Computed values

Within DFT (LDA), a neutral Zn-site vacancy in ordered Cd0.5Zn0.5O (space group #8) (+3% biaxial strain in the (10-10) plane of the ordered structure, 36-atom supercell, referenced to the pure elements) (remark: doubtful: it includes the strain energy of another functional's geometry) is found to have an E_f of 5.56 eV.